DFT results

r²SCAN-D4//ωB97X-D3(BJ) gives the gas-phase dissociation Ti(NMe2)(OH)2 → Ti(OH)2 + NMe2 (remark: not checked against measurements) a bond dissociation energy at 0 K of 3.50 eV.
ωB97M-V//ωB97X-D3(BJ) predicts that the reaction TeOBr2(g) → TeBr2(g) + O(g) (remark: not checked against measurements) has a bond dissociation energy at 0 K of 3.39 eV.
B2GP-PLYP-D3(BJ)//ωB97X-D3(BJ) gives the gas-phase dissociation ZrS2 → ZrS + S (remark: not checked against measurements; a ground state's spin is unsure) a bond dissociation energy at 0 K of 5.18 eV.
B2GP-PLYP-D3(BJ)//ωB97X-D3(BJ) predicts that the gas-phase dissociation TaEtCl → TaEt + Cl (remark: not checked against measurements; a ground state's spin is unsure) has a bond dissociation energy at 0 K of 5.21 eV.
PBE0-D3(BJ)//ωB97X-D3(BJ) gives the gas-phase dissociation SbH2(OiPr) → SbH2 + OiPr (remark: not checked against measurements) a bond dissociation energy at 0 K of 2.61 eV.
CCSD(T)//ωB97X-D3(BJ) predicts that the gas-phase dissociation Sb(vinyl)Cl2 → Sb(vinyl)Cl + Cl (remark: not checked against measurements) has a bond dissociation energy at 0 K of 3.34 eV.
r²SCAN-D4//ωB97X-D3(BJ) gives cleavage of the SnF4–NH3 bond in gas-phase SnF4(NH3) (remark: not checked against measurements) a bond dissociation energy at 0 K of 1.23 eV.
r²SCAN-D4//ωB97X-D3(BJ) predicts that the reaction ReCl3(g) → ReCl2(g) + Cl(g) (remark: not checked against measurements) has a bond dissociation energy at 0 K of 3.49 eV.
r²SCAN-D4//ωB97X-D3(BJ) gives the reaction ZrH2F2(g) → ZrHF2(g) + H(g) (remark: not checked against measurements) a bond dissociation energy at 0 K of 3.06 eV.
r²SCAN-D4//ωB97X-D3(BJ) gives the gas-phase dissociation IrCl(NH2) → Ir(NH2) + Cl (remark: not checked against measurements; a ground state's spin is unsure) a bond dissociation energy at 0 K of 4.09 eV.
B2GP-PLYP-D3(BJ)//ωB97X-D3(BJ) gives the gas-phase dissociation TaCl4(OEt) → TaCl4 + OEt (remark: not checked against measurements; a structure keeps a stray imaginary mode) a bond dissociation energy at 0 K of 4.29 eV.
B2GP-PLYP-D3(BJ)//ωB97X-D3(BJ) predicts that the reaction GeH3(SH)(g) → GeH2(SH)(g) + H(g) (remark: not checked against measurements) has a bond dissociation energy at 0 K of 3.37 eV.